{"compound": "wurtzite gallium mononitride", "space_group": "P63mc", "system": "complex of Mn replacing Ga and a vacant N site, charge 0, spin 5/2, about Cs symmetry, nucleus: Ga with 4 N at 1.92 to 1.96 Å, 3.18 Å from the atom with the most spin, mean of 2 alike", "method": "PBEsol on HSE06 geometries", "nuclear quadrupole coupling constant (NQCC) of gallium-69 [MHz]": -5.79, "net unpaired spin inside the atomic Voronoi polyhedron [electrons]": 0.010}